{"formula": "gaseous FeF(CO)2⁺", "case": "quintet, cation of: dicarbonylfluoroiron", "xc": "ωB97X-D3(BJ)", "R_Fe–F [angstrom]": 1.726, "Fe–C distance (center to ligand) [angstrom]": 2.142, "angle between two Fe–C bonds [°]": 129, "θ_min(C–Fe–F) [°]": 115, "largest angle subtended at Fe by C and F [°]": 116}